Calculated properties

Within LAK on r2SCAN geometries, an O atom (of a hydroxyl; neighbours Zn at 1.97 Å (which has 4 O), In at 2.29 Å (6 O), In at 2.50 Å (6 O); H at 0.987 Å; 0.99 Å from the defect) at interstitial H (charge -1; as a hydroxyl; nearest metals Zn at 2.2 Å, Zn at 2.3 Å, In at 2.5 Å, In at 2.6 Å and In at 2.7 Å) in InGaZnO$_4$ quenched into the amorphous state at 270 K ps⁻¹ (remark: such values missed their lab check; a learned potential made the glass; metals trap two of the electrons, and in HSE06 such forms are almost never as stable as charge +1; includes a lasting rearrangement of the glass) is found to have a NQCC C_Q for ¹⁷O of -5.48 MHz and a quadrupole asymmetry parameter η of 0.54.